{"formula": "CsRbTlInTe₂", "sg": "Pm", "xc": "r2SCAN meta-GGA", "cell volume per atom [Å³ per atom]": 43.7}
{"formula": "LaRu₂SiGeN", "sg": "I4mm", "xc": "r2SCAN meta-GGA", "cell volume per atom [Å³ per atom]": 16.7}